DFT results

[HSE06 hybrid DFT] La5As4Bi (11-20) surface (R-3m), t_film = 8.7 Å: ionization energy = 3.55 eV
[EAM (force field)] Pd2CuAl3 intermetallic (P-3m1), (11-20) facet, t_film = 8.5 Å: surface energy = 1.08 J/m²
[optB86b-vdW] tantalum chromium oxide (Ta2Cr2O11) (R-3m), S on the O site (site 3 of 3), 1 of 22 replaced (remark: doubtful: it includes the strain energy of another functional's geometry): substitution energy = 2.35 eV
[r²SCAN+SOC] platinum copper telluride (PtCuTe4) (P2/m), neutral vacant Te site (next to 1 Cu and 2 Pt), 48-atom supercell, referenced to the pure elements (remark: doubtful: it includes the strain energy of another functional's geometry): formation energy = 1.07 eV
[TASK] ZrPt4Pd (Cmcm): density of states within about 0.4 eV of the Fermi level = 0.545 states/eV per atom
[r2SCAN meta-GGA] barium silver arsenide (BaAg4As2) (P42/mnm), (001) facet, t_film = 6.4 Å: density of states within about 0.2 eV of the Fermi level = 0.272 states/eV per atom
[WC] silver manganese chromium sulfide (Ag2MnCr2S6) (C2/m) (remark: doubtful: the gap is so narrow that the bands may be inverted): hole mass (harmonic mean over directions) = 2.725 m_e
[DFT (PBEsol)] chalcopyrite ZnGeAs2, Ti on the Zn site, 1 of 8 replaced: substitution energy = 0.71 eV